DFT results

Ta3VIr2Co4 (Amm2, #38) was studied in DFT (LDA) (remark: doubtful: it includes the strain energy of another functional's geometry), where its mixing energy relative to Ta2IrCo2 and V2IrCo2 in the P4/mbm structure equals 15.01 meV atom⁻¹.